a-InGaZnO4, O atom (bonded to 1 In, 1 Ga and 2 Zn; 2.72 Å from the defect) at an O vacancy holding two H (charge +2; as one H on metal and a hydroxyl; the missing O was bonded to 1 In and 2 Ga; nearest metals Ga at 1.9 Å, Ga at 2.1 Å, In at 2.3 Å, Zn at 2.9 Å and Zn at 3.1 Å) by HSE06 on r2SCAN geometries (remark: such values missed their lab check; a learned potential made the glass; includes a lasting rearrangement of the glass) => ¹⁷O NMR quadrupolar coupling parameter C_Q -2.43 MHz
amorphous In-Ga-Zn oxide (In:Ga:Zn = 5:1:6), O atom (bonded to 1 Ga and 2 Zn at 1.82 to 1.99 Å), defect-free, quenched sample 2 by HSE06 on r2SCAN geometries (remark: such values missed their lab check; a learned potential made the glass) => ¹⁷O NMR quadrupolar coupling parameter C_Q -2.98 MHz